[RPBE//rev-vdW-DF2] reaction NH3* → NH2* + H* on Ru(0001) precovered with 1.3 dmbd per nm², 1.59 nm² cell, dmbd: 2,3-dimethylbutadiene (remark: the clean surface's cell may differ in width): difference in gas-referenced transition-state energy between the covered and clean surfaces (covered − clean) = 0.12 eV
[optB88-vdW//rev-vdW-DF2] elementary step C2H2_ad → 2 CH_ad on Rh(111) with a B precoverage of 23.8 × 10¹⁴ atoms/cm², supercell area of 1.01 nm² (remark: the same calculation in rev-vdW-DF2 missed its lab check on clean surfaces' barriers; the layer has a lower arrangement that the search missed; the surface itself rearranges; counts from the reactant's rearranged layer; the top may be too high, as its layer is in a higher form than the reactant's; the clean surface's value is doubtful): difference in gas-referenced transition-state energy between the covered and clean surfaces (covered − clean) = -0.43 eV
[r²SCAN+rVV10//rev-vdW-DF2] the reaction MoOCl4* → MoOCl3* + Cl* on Mo(110) precovered with 3.6 C2H5 per nm², 1.12 nm² cell (remark: the same calculation in rev-vdW-DF2 missed its lab check on clean surfaces' barriers; the layer rearranges into a higher form than its reference, and a lower one may exist; the clean surface's value is doubtful): difference in gas-referenced transition-state energy between the covered and clean surfaces (covered − clean) = 0.75 eV